1. monoclinic CoCu2Ni (Cm, no. 8): optB88-vdW total magnetic moment per atom 0.51 μB/atom
2. trigonal InGaAl4N6 (P3m1, no. 156): PET-OMat-S (machine-learned potential) bulk modulus B0 171 GPa
3. tetragonal CdTeMoO6 (P-421m, no. 113), -4.5% biaxial strain in the (001) plane: HSE06@PBE calculated direct gap Eg,dir 4.428 eV [expt.: unstrained CdTeMoO6 (tetragonal, P-421m): band gap 3.59 eV]
4. trigonal Ta2N (ditantalum nitride) (P-3m1, no. 164): GGA-PBEsol D(E) averaged from about 0.2 eV below to about 0.2 eV above EF 0.373 states/eV per atom, average band velocity magnitude at EF 6.573 10⁵ m/s